Calculated properties

Q: What does rev-vdW-DF2 give for the reaction Ru(acac)2(CO)2* + O* → Ru(acac)2(CO)* + CO2* on Ru(10-11) (acac: acetylacetonate) (remark: this method missed its lab check; the barrier may be far too high, as the path may not begin at the reactant's lowest pose; only an estimate, as no saddle converged)?
A: The activation barrier with respect to the separately adsorbed reactants is 1.82 eV.

Task: estimate the rev-vdW-DF2 result for the reaction Zr(N(CH3)2)* + H* → Zr* + HN(CH3)2* on Al-terminated D023-ZrAl3(110) (remark: this method missed its lab check).
Answer: activation barrier with respect to the separately adsorbed reactants 2.08 eV

Q: What does rev-vdW-DF2 give for the reaction RuO(OH)* + H* → RuO* + H2O* on the Al/Ru-terminated RuAl(110) surface (remark: this method missed its lab check; the saddle is only one stage's, and another may be higher; DFT didn't follow the whole path)?
A: The activation barrier with respect to the separately adsorbed reactants is 1.78 eV.

Task: estimate the rev-vdW-DF2 result for the reaction cyclo[CH(O)CHCH2CH2CHCH]* + O* → cyclo[CH(O)CHCHCH2CHCH]* + OH* on Ir(100) (remark: this method missed its lab check).
Answer: activation barrier with respect to the separately adsorbed reactants 1.11 eV

Q: What does optB88-vdW//rev-vdW-DF2 give for the reaction Rh(hfac)(CO)2* + O* → Rh(CO)2* + CF3C(O)2CHC(CF3)O* on Rh(211) precovered with 5.6 O per nm² (1.78 nm² cell, hfac: hexafluoroacetylacetonate) (remark: the same calculation in rev-vdW-DF2 missed its lab check on clean surfaces' barriers; the layer rearranges into a higher form than its reference, and a lower one may exist; the barrier may be too low, as DFT didn't follow the whole path; DFT didn't follow the whole path)?
A: The activation barrier with respect to the separately adsorbed reactants is 1.15 eV.

Q: What does RPBE//rev-vdW-DF2 give for the reaction MoH2Cp2* + H* → MoHCp2* + H2* on Mo(321) precovered with 10.8 H per nm² (1.67 nm² cell) (remark: an adsorbate's ring lies on the surface, and has nearly left its metal; the barrier may be too high, as the path starts above the reactants' lowest state)?
A: The activation barrier with respect to the separately adsorbed reactants is 2.22 eV.

Task: estimate the r2SCAN+rVV10//rev-vdW-DF2 result for the surface reaction HfF4(ads) + H(ads) → HfF3(ads) + HF(ads) on Si-terminated HfSi(210) (lattice parameters b < c < a) (remark: the same calculation in rev-vdW-DF2 missed its lab check).
Answer: activation barrier with respect to the separately adsorbed reactants 2.34 eV

Q: What does rev-vdW-DF2 give for the reaction Ni(CH2CHCH2)(Cp)* + H* → Ni(Cp)* + CH3CHCH2* on Al-terminated Ni2Al3(10-11) (remark: this method missed its lab check; only an estimate, as no saddle converged)?
A: The activation barrier with respect to the separately adsorbed reactants is 1.12 eV.

Task: estimate the r2SCAN+rVV10//rev-vdW-DF2 result for the reaction MoOCl4* + H* → MoOCl3* + HCl* on Si-terminated tetragonal MoSi2(112) precovered with 7.3 H per nm² (1.24 nm² cell) (remark: the same calculation in rev-vdW-DF2 missed its lab check on clean surfaces' barriers; the layer rearranges into a higher form than its reference, and a lower one may exist; the surface itself rearranges; the barrier may be too low, as DFT didn't follow the whole path; DFT didn't follow the whole path; further bonds break past the saddle).
Answer: activation barrier with respect to the separately adsorbed reactants 2.06 eV